Calculated properties

hexagonal Nb4B2SnAs(11-20) surface (P-6m2, #187), 6.6 Å film by r²SCAN+SOC => work function 4.0 eV
Ta10W (C2/m), (001) surface, 18.5 Å film by DFT (PBEsol) => work function 4.0 eV
tetragonal Ca4Au5In(110) surface (P4/mmm, #123), 10.1 Å film by DFT (PBEsol) => work function 3.1 eV
tetragonal Zr2AuZn(110) surface (P4/mmm, #123), 8.7 Å film by DFT (PBEsol) => work function 3.9 eV
trigonal Ti5Ni7(10-10) surface (P-3m1, #164), 12.4 Å film by DFT (PBEsol) => work function 4.2 eV
tetragonal Zr2MoCu(110) surface (P4/mmm, #123), 7.1 Å film by MGGAC => work function 4.3 eV
SrAu2AgGe, slab model of the (010) surface, about 9 Å thick ({100} on the underlying tetragonal axes), with Si for the outermost Ge by hybrid DFT (HSE06) => work function 3.5 eV
monoclinic Ir3Zn7(100) surface (C2/m, #12), 13.3 Å film by DFT (r2SCAN) => work function 4.8 eV
orthorhombic IrAg2Zn8(001) surface (Immm, #71), 11.4 Å film by hybrid DFT (HSE06) => work function 4.0 eV
SnPtGe (F-43m), (110) surface, 8.8 Å film by r²SCAN+SOC => work function 4.6 eV
tetragonal V3CoNi2(110) surface (P4/mmm, #123), 5.3 Å film by DFT (r2SCAN) => work function 4.4 eV
YNi2Ge, slab model of the (10-10) surface, about 10 Å thick (on the ordered crystal's own axes), with Au for the outermost Ni by DFT (LDA) => work function 3.7 eV
orthorhombic YWN2(001) surface (Pnma, #62), 15.6 Å film by r²SCAN+D3(BJ)-ATM (remark: doubtful) => work function 4.3 eV
TaSSe, Cl_S in a sheet, 1 in 12 by DFT (LDA) => work function 5.9 eV
TlSbO4 (Cmmm), (100) surface, 10.3 Å film by DFT (PBEsol) (remark: doubtful) => work function 7.0 eV
Pt6Ni2Al (C2/m), (100) surface, 8.1 Å film by N12 => work function 4.7 eV
tetragonal CaLa4Au5(101) surface (P4/mmm, #123), 10.8 Å film by hybrid DFT (HSE06) => work function 3.2 eV
La3Pt2Ge4 (C2/m), (010) surface, 8.7 Å film by DFT (PBEsol) => work function 3.8 eV
hexagonal Mg2FeGa3(10-10) surface (P63/mmc, #194), 4.5 Å film by PBEsol+SOC => work function 3.9 eV
Rh8Ni (I4/mmm), (110) surface, 11.3 Å film by hybrid DFT (HSE06) => work function 5.1 eV
orthorhombic RuFeIr4(110) surface (Pmmm, #47), 6.5 Å film by TASK (remark: doubtful) => work function 4.9 eV
SrMgPt2Sn (I-4m2), (100) surface, 8.7 Å film by DFT (PBEsol) => work function 3.7 eV
tetragonal Ru2CoCuAl2(110) surface (P4/mmm, #123), 8.2 Å film by DFT (r2SCAN) => work function 4.8 eV
AuAg2SiSe4 (I-42m), (100) surface, 14.4 Å film by DFT (PBEsol) => work function 5.7 eV